Interstitial Si in beta-Ga2O3 (C2/m) (charge +4, no free-carrier scattering, 1e20 defects/cm³) was studied in r2SCAN + T-matrix and Boltzmann transport (remark: this method missed its lab check on dopants that give free carriers; the defect's scattering is probably a little low; rough, as a distortion around the defect is nearly unstable), where its average inverse relaxation time for phonon-defect scattering at 1.5 THz (force-constant change ΔK only) equals 200 ns⁻¹, its average inverse relaxation time for phonon-defect scattering at 2 THz (force-constant change ΔK only) equals 200 ns⁻¹, its average inverse relaxation time for phonon-defect scattering at 3 THz (force-constant change ΔK only) equals 320 ns⁻¹, its average inverse relaxation time for phonon-defect scattering at 4 THz (force-constant change ΔK only) equals 230 ns⁻¹ and its average inverse relaxation time for phonon-defect scattering at 6 THz (force-constant change ΔK only) equals 220 ns⁻¹.